{"compound": "α-GeS", "system": "temperature: 300, carriers: holes, doping: 19", "method": "strained cells' stresses (r2SCAN+rVV10)", "longitudinal modulus used as AMSET input [GPa]": 62}
{"compound": "monoclinic Mg2RuCl6", "space_group": "C2/m, #12", "system": "point defect v(Ru)^0", "method": "r2SCAN", "remark": "unsure", "vacancy-induced change in total magnetic moment [Bohr magnetons]": 0.00}
{"compound": "CaHf(CN2)3", "space_group": "R3c", "method": "HSE06", "E_f [eV atom⁻¹]": -0.7}
{"compound": "orthorhombic Na4NbAlAs4", "space_group": "I222, #23", "method": "r2SCAN", "bulk elastic modulus [GPa]": 32}
{"compound": "Ca3Al3TaSi2O14", "space_group": "P321", "method": "derived from the study of a defect (r2SCAN, against HSE06's band edges), and from the study of self-trapping (r2SCAN, with the carrier's self-interaction removed)", "ΔE for replacing h⁺ with H⁺ [eV]": -1.26}
{"compound": "(111) TiNiGe half-Heusler surface", "system": "without spin polarization", "method": "r2SCAN+rVV10", "surface formation energy [J/m^2]": 2.3}
{"compound": "(20-21) hexagonal TmHfN2 surface", "space_group": "P6_3/mmc, #194", "method": "r2SCAN", "surface formation energy [J/m^2]": 2.0}
{"compound": "monoclinic Zn5Te4Se", "space_group": "P2_1, #4", "method": "r2SCAN", "bulk elastic modulus [GPa]": 52}
{"compound": "orthorhombic ZnAs2O4", "space_group": "Pnma, #62", "method": "r2SCAN+rVV10", "net magnetization [μB/atom]": 0.0}
{"compound": "W2Fe3Si", "space_group": "P63/mmc", "method": "r2SCAN", "max. atomic moment [Bohr magnetons]": 2.45, "μ_0M [T]": 1.13, "unsigned degree of spin polarisation at E_F [%]": 11, "energetic preference for ferromagnetism over the lowest-lying alternative ordering [meV per magnetic atom]": 16}
{"compound": "rhombohedral Cu3HfTa3O12", "space_group": "R-3, #148", "method": "r2SCAN", "modulus of rigidity (G) [GPa]": 103, "elastic modulus (E) [GPa]": 268}
{"compound": "monoclinic CuGeO3", "space_group": "C2/m, #12", "method": "r2SCAN+U+rVV10", "max. atomic moment [Bohr magnetons]": 0.73, "μ_0M [T]": 0.00, "energetic preference for ferromagnetism over the lowest-lying alternative ordering [meV per magnetic atom]": -13}
{"compound": "orthorhombic MgAl2O4", "space_group": "Imma, #74", "method": "HSE06", "calculated E_g^dir [eV]": 6.68}
{"compound": "tetragonal BaCdSi", "space_group": "P4/nmm, #129", "method": "optB86b-vdW", "net magnetization [μB/atom]": 0.0}
{"compound": "CsLaY2F10", "space_group": "I4/mmm", "method": "r2SCAN+rVV10", "bulk elastic modulus [GPa]": 94}
{"compound": "tetragonal Sr23O22(O2)2", "space_group": "P4/mmm, #123", "method": "r2SCAN", "ρ [g/cm^3]": 4.76, "decomposition energy ΔE_d (compound minus competing phases) [meV atom⁻¹]": 41, "E_coh [eV atom⁻¹]": 5.12}
{"compound": "(001) monoclinic V3Ni10Zn surface", "space_group": "C2/m, #12", "method": "RPBE", "remark": "on (001), next to Ni", "E_a(CO2(g) dissociative adsorption, RPBE) [eV]": 1.02, "RPBE energy of the CO2 dissociation transition state relative to the gas-phase molecule and clean surface [eV]": 1.02}
{"compound": "triclinic SbI3Br2Cl6", "space_group": "P-1, #2", "method": "DD-r2SCANH with spin-orbit coupling", "difference between the lowest direct and fundamental band gaps (E_dir − E_g) in DD-r2SCANH [eV]": 0.02}
{"compound": "orthorhombic BaSrWO5", "space_group": "Pnma, #62", "method": "r2SCAN", "ρ [g/cm^3]": 7.04, "decomposition energy ΔE_d (compound minus competing phases) [meV atom⁻¹]": 6, "E_coh [eV atom⁻¹]": 6.20}
{"compound": "cubic Rb(As4O6)(BF4)", "space_group": "F-43m, #216", "method": "r2SCAN", "ρ [g/cm^3]": 3.35, "decomposition energy ΔE_d (compound minus competing phases) [meV atom⁻¹]": 80, "E_coh [eV atom⁻¹]": 4.37}
{"compound": "orthorhombic Na3Ca2TaO6", "space_group": "Fddd, #70", "method": "r2SCAN", "calculated E_g^dir [eV]": 4.89}
{"compound": "CdAs4", "space_group": "P21/c", "method": "r2SCAN", "ρ [g/cm^3]": 5.57, "decomposition energy ΔE_d (compound minus competing phases) [meV atom⁻¹]": 6, "E_coh [eV atom⁻¹]": 2.59}
{"compound": "KHg4Ga5Se6S6", "space_group": "P1", "system": "(101) surface, another cut", "method": "r2SCAN", "surface formation energy [J/m^2]": 0.4}
{"compound": "tetragonal Ga2PBr3", "space_group": "I-42d, #122", "method": "r2SCAN", "E_f [eV atom⁻¹]": -0.8}